Calculated properties

Formula	System	Functional	Remark	Result
hydroxylated α-Al2O3(0001), with 15.3 bridging OH per nm²	B atom (in BCl; bonded to Cl, and to 3 O of the surface) of the adsorbed product of the step O-H* + O-BCl2* → (O)2BCl* + HCl (earlier: BCl3 binds at O-H and loses Cl as HCl), coverage 0.73 per nm²	PBEsol ΔSCF on r2SCAN+rVV10 geometries	its lab check passed, but had no case like this; the product may have lower forms	B 1s binding energy (referenced to the vacuum level of the adsorbate-free surface, calibrated to one measured line) 196.64 eV
Cu2O(111) (clean surface)	B atom (in B2H6; bonded to 3 H, and to O of the surface) of reacted B2H6 (rearranged), coverage 0.81 per nm²	PBEsol ΔSCF on r2SCAN+rVV10 geometries	its lab check passed, but had no case like this; another termination may be more stable; the surface is metastable, as it has a lower form; includes a rearrangement of the slab; other products may be lower; less sure, as electrons probably drifted into a level that the hole pulls down	B 1s binding energy (referenced to the vacuum level of the adsorbate-free surface, calibrated to one measured line) 195.20 eV
O-covered Ir(111) (0.25 ML, fcc sites, 2×2)	B atom (bonded to 3 C, and to O of the surface) of intact adsorbed BMe3, coverage 0.98 per nm²	RPBE ΔSCF on r2SCAN+rVV10 geometries	its lab check passed, but had no case like this	B 1s core-level binding energy relative to EF (calibrated against one experimental peak) 187.94 eV
adsorbate-free Ru (0001) facet	B atom (bonded to 3 C, and to 3 Ru of the surface) of intact adsorbed BMe3, coverage 0.99 per nm²	RPBE ΔSCF on r2SCAN+rVV10 geometries	its lab check passed, but had no case like this	B 1s core-level binding energy relative to EF (calibrated against one experimental peak) 189.01 eV
(10-10) surface of β-Si3N4 with NH2 and NH coverages of 4.5 and 4.5 nm⁻²	B atom (bonded to 3 Cl, and to N of the surface) of intact adsorbed BCl3, coverage 0.76 per nm²	PBEsol ΔSCF on r2SCAN+rVV10 geometries	its lab check passed, but had no case like this	B 1s binding energy (referenced to the vacuum level of the adsorbate-free surface, calibrated to one measured line) 197.12 eV
hydroxylated wurtzite ZnO(0001) with a bridging OH density of 5.6 × 10¹⁴ cm⁻²	B atom (bonded to 3 F, and to O of the surface) of intact adsorbed BF3, coverage 0.92 per nm²	HSE06 ΔSCF on r2SCAN+rVV10 geometries	its lab check passed, but had no case like this; the slab has an unscreened polarization field; the slab's own field lowers the top's lines by roughly 0.2 eV against the substrate's; a bond of the surface opens	B 1s binding energy (referenced to the vacuum level of the adsorbate-free surface, calibrated to one measured line) 197.12 eV